The (11-20) surface of GaAl4N2As3 (R3m) (3.7 Å film) was studied in HISS (remark: doubtful: the cells may differ in a second way, such as a distortion that only some of them made, so their differences needn't come from the stated change), where its VBM depth below vacuum equals 6.12 eV.
Within DFT-PBEsol, Zr-site Fe in ZrGeO4 (C2/c, #15) (1 of 4 replaced) (remark: doubtful: it relaxed to a cell whose proportions differ from the given one's by over 8%) is found to have a ΔE_sub of 9.55 eV.
Within DFT (LDA), a neutral Se-on-Bi antisite defect in NiBiSe (P213, #198) (24-atom simulation cell) is found to have a DOS near EF (about ±0.4 eV) of 0.542 states/eV per atom.
A neutral Pd-on-Cu antisite in Zr2Pd2Cu2GaAl (P-4m2) (32-atom cell, from the pure elements) was studied in vdW-DF (remark: doubtful: it includes the strain energy of another functional's geometry), where its ΔEf equals -0.51 eV.
A neutral vacant Zr site (site 2 of 3) in Sc3Zr5N8 (R-3m, #166) (32-atom cell, chemical potentials of the pure elements) was studied in OFR2 (remark: doubtful: it includes the strain energy of another functional's geometry), where its ΔEf equals 3.94 eV.
Within DFT-PBEsol, the (010) surface of Zr2Ti3RuN6 (C2/m) (9.2 Å film) is found to have a surface energy σ of 2.53 J m-2.
A neutral Sn-on-Pt antisite defect in SnPtS3Se (Cm, #8) (36-atom cell, chemical potentials of the pure elements) was studied in HSE06+D3(BJ) (remark: doubtful: it includes the strain energy of another functional's geometry), where its ΔEf equals -0.52 eV.
MgY2S3 (P-3m1) was studied in DFT-PBEsol, where its Hill-averaged shear modulus GH equals 48.32 GPa, its VRH-averaged elastic modulus E equals 123.0 GPa, its C11 equals 147.4 GPa, its C12 equals 51.56 GPa, its C13 equals 68.82 GPa and its C33 equals 136.5 GPa.
Within hybrid DFT (HSE06), Ge-site Mn in stannite-type Cu2ZnGeSe4 (1 of 4 replaced) (remark: doubtful: the run may have ended in a false, metastable or unconverged electronic or spin state) is found to have a theoretical largest gap near EF of 0.364 eV and a theoretical energy gap between occupied and unoccupied states of 0.000 eV. In experiments on undoped Cu2ZnGeSe4 (tetragonal), the band gap is 1.63 eV.
A neutral Co-on-Ni antisite defect (site 1 of 4) in Co3Ni4Al7 (Pm, #6) (28-atom simulation cell) was studied in DFT (r2SCAN) (remark: doubtful: the cells may be in different spin or electronic states, so their differences needn't come from the stated change), where its DOS near EF (about ±0.4 eV) equals 0.351 states/eV per atom.
Within DFT-PBEsol, a neutral Rh-on-S antisite in PdRh2S4 (I41/amd) (28-atom cell) is found to have a DOS near EF (about ±0.4 eV) of 0.723 states/eV per atom.
Within DFT (r2SCAN), a (001) slab of Sc4TiSb5 (~14 Å thick ({100} of the parent cubic lattice), outermost Sc replaced by Zr) is found to have a theoretical E_gap of 0.00 eV.
Within DFT (r2SCAN), Sc4GeAsTe2 (P2/m, #10) is found to have an a of 6.932 Å, a unit cell dimension b of 4.000 Å and a unit cell dimension c of 7.061 Å.
Nb3VB4 (Cm, #8) was studied in PET-MAD-S 1.6 (machine-learned potential), where its V/N equals 10.9 Å³/atom.
Within DFT-PBEsol, a neutral Pd-on-Sn antisite (site 3 of 3) in Sr2Pd3InSn4 (P-4m2) (30-atom cell) is found to have a DOS near EF (about ±0.4 eV) of 0.466 states/eV per atom.
the Mg2Zn3Se2Te3(11-20) surface (R3m, #160) (4.3 Å slab) was studied in HISS+SOC, where its theoretical E_gap equals 3.21 eV.